Within r2SCAN, Au2GeBi (Pmmn) is found to have a computed band gap of 0.00 eV.